First-principles data

PBEsol on HSE06 geometries predicts that the Cu interstitial (Cu$_{i}$) in monoclinic HfO$_{2}$ in P2$_{1}$/c (charge 0, spin 1/2, about C1 symmetry, nucleus: Cu with 4 O at 1.95 to 2.37 Å and 4 Hf at 2.57 to 2.74 Å, part of the defect and with the most spin) (remark: this charge is never the stable one) has a N↑ − N↓ in the atom's Voronoi cell of 0.254 electrons. HSE06 on r2SCAN geometries gives the extrinsic stacking fault on (111) in BAs in F-43m a −eΔφ across the fault, going toward the cation face (φ = electrostatic potential) of -0.063 eV.